## Co5Al6 in Immm
TM results
density of states within about 0.4 eV of the Fermi energy: 0.431 states/eV per atom